First-principles data

DFT-r2SCAN gives ZrTa2Mn3 (P4/mmm, #123) a Ta NQCC (absolute value) of 143 MHz and a max. NQR freq. (Ta) of 30.6 MHz. r2SCAN+rVV10 predicts that TlAgScCl5 (C2/c) has a Sc NQCC (absolute value) of 11.2 MHz and a max. NQR freq. (Sc) of 2.15 MHz.